Formula  Space group  Case  Functional  Remark  Result
diffusion of the Sc vacancy along the coincidence interface of Al3Sc(111) with N-terminated TiN(111)  -  matched at 1:4 surface cells, rotated by 0°, TiN strained by -3.4% and -3.4%  r²SCAN  this method missed its lab check; an idealized interface  diffusion barrier along [10$\bar{1}$] 2.76 eV; diffusion barrier along [$\bar{1}$2$\bar{1}$] 2.76 eV; excess migration barrier over bulk for the easiest direction -1.12 eV; migration barrier in the easiest direction minus the bulk's, plus the segregation energy -1.60 eV
rhenium (Re)  #194  vacancy-assisted Ni migration, on Re's site, paired with a vacancy of Re  r²SCAN  not checked against measurements  barrier to migration parallel to the (001) plane 1.94 eV; upper-bound activation energy for migration in three dimensions 2.04 eV; highest saddle-point energy for solute jumps, relative to the most stable solute–vacancy pair 1.94 eV; solute–vacancy binding energy (positive = attractive) 0.10 eV
TiSi2  Fddd  Ni migration by the interstitial mechanism, axes a < b < c  PBEsol on r2SCAN geometries  not checked against measurements  migration energy for three-dimensional diffusion 1.90 eV; dissolution energy of Ni at the rate-limiting saddle point (reference: bulk nickel) 2.46 eV
diffusion of the interstitial Cu along the Σ13 (510)[001] symmetric tilt grain boundary in rock-salt TiN  -  -  GGA-PBEsol  not checked against measurements; a path might leave an antisite behind; may depend on the cell's width  diffusion barrier along [1$\bar{5}$0] 6.49 eV; excess migration barrier over bulk for the easiest direction -0.69 eV; migration barrier in the easiest direction minus the bulk's, plus the segregation energy -8.09 eV
titanium carbide (TiC)  #225  vacancy-assisted Cu migration, on Ti's site, paired with a vacancy of Ti  optB86b-vdW on r2SCAN geometries  not checked against measurements; a lower path may be missing; activation energies built on it missed their lab check  diffusion barrier along [111] 4.06 eV; upper-bound activation energy for migration in three dimensions 4.06 eV; highest saddle-point energy for solute jumps, relative to the most stable solute–vacancy pair 2.42 eV
zirconium nitride (ZrN)  #225  interstitial Ru ($\mathrm{Ru_{i}}$) diffusion  PBEsol on r2SCAN geometries  not checked against measurements  migration energy for three-dimensional diffusion 0.27 eV; dissolution energy of Ru at the rate-limiting saddle point (reference: bulk ruthenium) 9.01 eV
beta-silicon nitride  #176  interstitial P ($\mathrm{P_{i}}$) diffusion, path: the lowest for long-range travel along one line, charge +1  GGA-PBEsol  not checked against measurements  migration energy barrier 0.28 eV
single-atom vacancy on body-centred cubic W(310)  -  in a larger cell of 156 sites, ideal cut  GGA-PBEsol  the same calculation in r2SCAN missed its lab check on pure metals' adatoms  diffusion barrier E$_m$ along [001] 2.08 eV; barrier height for migration crosswise to [001] 2.77 eV
diffusion of the Al vacancy along the coincidence interface of NiAl(110) with bcc Ta(110)  -  matched at 2:3 surface cells, rotated by 0°, Ta strained by 0.1% and 0.1%  r²SCAN  this method missed its lab check; an idealized interface  diffusion barrier along [001] 1.86 eV; diffusion barrier along [1$\bar{1}$0] 2.14 eV; excess migration barrier over bulk for the easiest direction -0.13 eV; migration barrier in the easiest direction minus the bulk's, plus the segregation energy -0.41 eV
pentamolybdenum trisilicide (Mo$_5$Si$_3$)  #140  interstitial Si  r²SCAN  this method missed its lab check on diffusion in compounds  migration barrier in the basal plane 1.37 eV; activation enthalpy of diffusion perpendicular to c, ΔH$_f$ + ΔH$_m$, at stoichiometry and 300 °C 6.32 eV; E$_m$ along c 0.22 eV; E$_a$ of diffusion along [001], formation energy included, stoichiometric material at 300 °C 5.17 eV
molybdenum monocarbide (MoC)  #187  interstitial Cu ($\mathrm{Cu_{i}}$) diffusion  HSE06 on r2SCAN geometries  not checked against measurements; a hybrid on so coarse a k-mesh is unreliable in a metal  barrier to migration parallel to the (001) plane 2.83 eV
the Lu adatom on Al-terminated L12 Al3Lu(110)  -  ideal cut, lowest-energy termination  r²SCAN  this method missed its lab check on pure metals' adatoms; its lowest form is Lu on Al's site plus Al adatom; uses lower magnetic states in which it wasn't relaxed; this ideal face wouldn't be stable in equilibrium  barrier height for migration crosswise to [001] 1.13 eV; activation energy for diffusion perpendicular to [001] (formation + migration), stoichiometric crystal at 300 °C 1.96 eV; migration energy perpendicular to [001] referenced to the lowest metastable state on the path 1.05 eV
pentatitanium trisilicide (Ti$_5$Si$_3$)  #193  vacancy-assisted Al migration, on Ti's site, paired with a vacancy of Ti  r²SCAN  not checked against measurements; activation energies built on it missed their lab check  diffusion barrier along [001] 2.62 eV; upper-bound activation energy for migration in three dimensions 3.00 eV; highest saddle-point energy for solute jumps, relative to the most stable solute–vacancy pair 1.93 eV
atomic La adsorbed on the Si-terminated (101) facet of LaSi$_2$ (structure type ThSi$_2$)  -  ideal cut  r²SCAN  this method missed its lab check on pure metals' adatoms; its lowest form is Si vacancy plus Si adatom plus La adatom; a lower path may exist; a lower form of the defect may exist; another, rearranged cut of this plane is lower; this ideal face wouldn't be stable in equilibrium  diffusion barrier E$_m$ along [010] 1.89 eV; transition-state energy above the lowest-lying metastable state on the migration path along [010] 1.05 eV; E$_{saddle}$ (along [010], relative to the unreconstructed defect) 0.99 eV; barrier height for migration crosswise to [010] 2.51 eV; migration energy perpendicular to [010] referenced to the lowest metastable state on the path 1.58 eV; height of the saddle point above the unreconstructed defect for motion across [010] 1.60 eV
Al vacancy on Al/Y-terminated D019 Al3Y(10-10)  -  ideal cut, lowest-energy termination  r²SCAN  this method missed its lab check on pure metals' adatoms; a lower path may exist  barrier height for migration crosswise to [001] 2.76 eV; activation energy for diffusion perpendicular to [001] (formation + migration), stoichiometric crystal at 300 °C 4.00 eV; migration energy perpendicular to [001] referenced to the lowest metastable state on the path 2.21 eV
Ti$_2$CN  #141  Al–vacancy pair moving on the Ti sublattice, an ordered alloy  HSE06 on r2SCAN geometries  not checked against measurements; a hybrid on so coarse a k-mesh is unreliable in a metal; activation energies built on it missed their lab check  migration energy for three-dimensional diffusion 4.20 eV
Cu$_2$Al$_3$  #164  V_CuV_Al  GGA-PBEsol  the same calculation in r2SCAN missed its lab check on diffusion in compounds; its lowest form is 2 × Cu vacancy plus Cu on Al's site; a lower path may exist  migration barrier in the basal plane 0.87 eV; activation enthalpy of diffusion perpendicular to c, ΔH$_f$ + ΔH$_m$, at stoichiometry and 300 °C 1.24 eV; saddle-point energy relative to the unreconstructed defect, in the basal plane 0.47 eV; E$_m$ along c 1.02 eV; E$_a$ of diffusion along [001], formation energy included, stoichiometric material at 300 °C 1.39 eV; saddle-point energy relative to the unreconstructed defect, along c 0.62 eV
ditantalum nitride (Ta$_2$N)  #162  interstitial Cu ($\mathrm{Cu_{i}}$) diffusion  HSE06 on r2SCAN geometries  not checked against measurements; a hybrid on so coarse a k-mesh is unreliable in a metal  barrier to migration parallel to the (001) plane 1.83 eV
diffusion of the Si self-interstitial along the coincidence interface of tetragonal MoSi2(110) with Si-terminated 3C-SiC(111)  -  matched at 4:9 surface cells, rotated by 0.1°, SiC strained by -2% and -2.3%  RPBE  the same calculation in r2SCAN missed its lab check; an idealized interface  diffusion barrier along [$\bar{1}$11] 0.82 eV; migration barrier in the plane, perpendicular to [$\bar{1}$11] 0.82 eV; excess migration barrier over bulk for the easiest direction 0.44 eV; migration barrier in the easiest direction minus the bulk's, plus the segregation energy -2.58 eV
diniobium nitride (Nb$_2$N)  #162  interstitial Al ($\mathrm{Al_{i}}$) diffusion  RPBE on r2SCAN geometries  not checked against measurements  barrier to migration parallel to the (001) plane 1.66 eV; migration energy for three-dimensional diffusion 2.19 eV; dissolution energy of Al at the rate-limiting saddle point (reference: bulk aluminum) 6.59 eV; energy cost of the true interstitial over the most stable form, where it replaces a host atom on its site 0.31 eV; E$_m$ for the direct interstitial mechanism, solute never residing on a host site 1.35 eV
Ta4N3  I4/mmm  Mo migration by the vacancy mechanism, an ordered alloy, on Ta's site, paired with a vacancy of Ta  optB86b-vdW on r2SCAN geometries  not checked against measurements; activation energies built on it missed their lab check  barrier to migration parallel to the (001) plane 4.56 eV; upper-bound activation energy for migration in three dimensions 5.02 eV; highest saddle-point energy for solute jumps, relative to the most stable solute–vacancy pair 3.17 eV
Cu  Fm-3m  W migration by the vacancy mechanism, on Cu's site, paired with a vacancy of Cu  PBEsol on r2SCAN geometries  not checked against measurements  migration energy for three-dimensional diffusion 1.13 eV; highest saddle-point energy for solute jumps, relative to the most stable solute–vacancy pair 1.13 eV; solute–vacancy binding energy (positive = attractive) 0.06 eV
Al$_2$Lu  #227  Al–vacancy pair on the Lu sublattice  RPBE  the same calculation in r2SCAN missed its lab check on diffusion in compounds  migration energy barrier 1.19 eV; activation energy for diffusion (formation + migration), stoichiometric crystal at 300 °C 4.43 eV
hafnium monosilicide (HfSi)  #62  interstitial Hf  GGA-PBEsol  the same calculation in r2SCAN missed its lab check on diffusion in compounds; its lowest form is Hf on Si's site plus Si interstitial; a lower path may exist  E$_m$ along c 1.63 eV; E$_a$ of diffusion along [001], formation energy included, stoichiometric material at 300 °C 9.36 eV; E$_m$ (∥ c) from the lowest metastable minimum on the path 0.29 eV